Calculated properties

We ran DFT-r2SCAN on a Zn atom (bonded to 4 O; 3.94 Å from the defect) at an O vacancy (charge +2; the missing O was bonded to 1 In, 1 Ga and 2 Zn; nearest metals In at 2.2 Å, Ga at 2.4 Å, Zn at 2.4 Å, Zn at 2.5 Å and In at 3.6 Å) in amorphous InGaZnO4 (cooled at 270 K/ps) (remark: such values missed their lab check; a learned potential made the glass) and found that its C_Q(⁶⁷Zn) is 27.5 MHz and its η$_{Q}$ is 0.79.
We ran HSE06 on r2SCAN geometries on a Zn atom (bonded to 4 O; 3.48 Å from the defect) at an O vacancy holding one H (charge -1; as H on metal; the missing O was bonded to 2 In and 1 Zn; nearest metals In at 1.6 Å, In at 1.8 Å, Zn at 2.3 Å, In at 3.2 Å and In at 3.3 Å) in amorphous ternary oxide containing indium and zinc in a mole ratio of 1 to 1 (remark: such values missed their lab check; a learned potential made the glass; the structure isn't a minimum in HSE06; it may ionize in a larger cell; metals trap two of the electrons, and in HSE06 such forms are almost never as stable as charge +1) and found that its C_Q(⁶⁷Zn) is -24.1 MHz.
When a Zn atom (bonded to 4 O; 2.53 Å from the defect) at interstitial H (charge -1; as H on metal; nearest metals Zn at 1.8 Å, In at 1.9 Å, Zn at 2.5 Å, In at 2.7 Å and Ga at 3.3 Å) in a-In–Ga–Zn–O with cation ratio In:Ga:Zn = 3:1:2 is calculated with LAK on r2SCAN geometries (remark: such values missed their lab check; a learned potential made the glass; usually not the lowest form at this charge; includes a lasting rearrangement of the glass), the C_Q(⁶⁷Zn) is 21.8 MHz.
When a Zn atom (bonded to 4 O; 3.65 Å from the defect) at interstitial H (charge +1; as a hydroxyl; nearest metals In at 2.3 Å, In at 2.6 Å, In at 2.7 Å, In at 2.7 Å and Ga at 3.0 Å) in amorphous In-Ga-Zn oxide (In:Ga:Zn = 2:2:1) is calculated with DFT-r2SCAN (remark: such values missed their lab check; a learned potential made the glass; includes a lasting rearrangement of the glass), the C_Q(⁶⁷Zn) is 28.8 MHz and the η$_{Q}$ is 0.54.
We ran r2SCAN with semicore states on a Zn atom (bonded to 4 O at 1.95 to 2.04 Å) (the higher in coupling of 2 such) in amorphous ternary oxide containing indium and zinc in a mole ratio of 1 to 3 (quenched, defect-free, sample ID 1) (remark: such values missed their lab check; a learned potential made the glass) and found that its C_Q(⁶⁷Zn) is 47.3 MHz.
When a Zn atom (bonded to 4 O; 3.35 Å from the defect) at interstitial H (charge -1; as H on metal; nearest metals Ga at 1.5 Å, Zn at 2.6 Å, Ga at 3.0 Å, Ga at 3.0 Å and Ga at 3.1 Å) in a-In–Ga–Zn–O with cation ratio In:Ga:Zn = 1:3:2 is calculated with HSE06 on r2SCAN geometries (remark: such values missed their lab check; a learned potential made the glass; usually not the lowest form at this charge), the C_Q(⁶⁷Zn) is 21.6 MHz.
When a Zn atom (bonded to 4 O; 3.40 Å from the defect) at an O vacancy holding one H (charge +1; as H on metal; the missing O was bonded to 2 Ga and 1 Zn; nearest metals Ga at 1.8 Å, Ga at 2.1 Å, Ga at 3.2 Å, Zn at 3.4 Å and Zn at 3.4 Å) in a-In–Ga–Zn–O with cation ratio In:Ga:Zn = 1:1:2 is calculated with LAK on r2SCAN geometries (remark: such values missed their lab check; a learned potential made the glass; includes a lasting rearrangement of the glass), the C_Q(⁶⁷Zn) is -19.0 MHz.
When a Zn atom (bonded to 4 O; to 5 O without the defect; 3.98 Å from the defect) at interstitial H (charge -1; as a hydroxyl; nearest metals In at 2.4 Å, Zn at 2.5 Å, In at 2.6 Å, Zn at 2.6 Å and Ga at 3.5 Å) in amorphous In-Ga-Zn oxide (In:Ga:Zn = 1:1:4) is calculated with HSE06 on r2SCAN geometries (remark: such values missed their lab check; a learned potential made the glass; it may ionize in a larger cell; metals trap two of the electrons, and in HSE06 such forms are almost never as stable as charge +1), the C_Q(⁶⁷Zn) is -12.4 MHz.
We ran LAK on r2SCAN geometries on a Zn atom (bonded to 4 O; 3.73 Å from the defect) at an O vacancy holding one H (charge -1; as H on metal; the missing O was bonded to 3 In and 1 Ga; nearest metals Ga at 1.6 Å, In at 2.2 Å, In at 2.4 Å, In at 2.5 Å and Ga at 3.4 Å) in a-In–Ga–Zn–O with cation ratio In:Ga:Zn = 2:1:2 (remark: such values missed their lab check; a learned potential made the glass; the structure isn't a minimum in HSE06; it may ionize in a larger cell; metals trap two of the electrons, and in HSE06 such forms are almost never as stable as charge +1) and found that its C_Q(⁶⁷Zn) is 18.7 MHz.
When a Zn atom (bonded to 4 O; 3.16 Å from the defect) at interstitial H (charge -1; as a hydroxyl; nearest metals Ga at 2.3 Å, Ga at 2.5 Å, Ga at 2.6 Å, Zn at 3.1 Å and Zn at 3.1 Å) in amorphous Ga-Zn oxide (Ga:Zn = 1:2) is calculated with LAK on r2SCAN geometries (remark: such values missed their lab check; a learned potential made the glass; metals trap two of the electrons, and in HSE06 such forms are almost never as stable as charge +1), the C_Q(⁶⁷Zn) is 19.6 MHz.
We ran HSE06 on r2SCAN geometries on a Zn atom (bonded to 5 O; 3.61 Å from the defect) at an O vacancy holding two H (charge +2; as one H on metal and a hydroxyl; the missing O was bonded to 2 In and 2 Zn; nearest metals Zn at 1.9 Å, In at 2.0 Å, In at 2.3 Å, Zn at 3.0 Å and Zn at 3.5 Å) in amorphous In-Zn oxide (In:Zn = 1:2) (remark: such values missed their lab check; a learned potential made the glass) and found that its C_Q(⁶⁷Zn) is -18.5 MHz.
When a Zn atom (bonded to 4 O; 3.98 Å from the defect) at interstitial H (charge +1; as a hydroxyl; nearest metals Zn at 2.5 Å, Zn at 2.6 Å, In at 2.7 Å, In at 3.0 Å and Zn at 3.3 Å) in a-In–Ga–Zn–O with cation ratio In:Ga:Zn = 5:1:6 is calculated with DFT-r2SCAN (remark: such values missed their lab check; a learned potential made the glass), the C_Q(⁶⁷Zn) is -18.4 MHz and the η$_{Q}$ is 0.84.